Computed values

| compound | case | functional | remark | result |
|---|---|---|---|---|
| a-SiO₂ (4.1 OH/nm²) | reaction Co(CO)3(NO) → Co(CO)2(NO)* + CO at a full inhibitor layer of (dimethylamino)trimethylsilane (bound by SiMe3(NMe2) + H* → SiC3H9* + C2H7N; 2.8 per nm²), surface cell area 1.45 nm², p = 10 Pa | transition-state theory on r2SCAN+rVV10 | not checked against measurements; one patch of a glass that a learned potential made; the slab has a lower form; with estimated vibrations | Arrhenius activation energy of the reaction from the adsorbed state (250 °C) 1.68 eV; log10 of the prefactor of the reaction from the adsorbed state in s⁻¹ (250 °C) 13.6; log10 of the rate constant of the reaction from the adsorbed state in s⁻¹ (250 °C) -2.7; log10 of the reverse rate constant in s⁻¹ (250 °C) 10.9; log10 of the reaction probability per collision (250 °C) -15.9 |
| clean (111) facet of Cu | isopropoxodimethylaluminium adsorbed on a full inhibitor layer of acetylacetone (enol) (bound by Hacac → C5H7O2* + ½ H2; 2.7 per nm²), lateral cell area: 1.48 nm² | transition-state theory on rev-vdW-DF2//r2SCAN+rVV10 | not checked against measurements; the inhibitors move aside, over an unknown barrier; with estimated vibrations | log10 of the rate constant of molecular desorption in s⁻¹ (150 °C) 5.5; log10 of the rate constant of molecular desorption in s⁻¹ (250 °C) 8.1; log10 of the rate constant of molecular desorption in s⁻¹ (350 °C) 9.8 |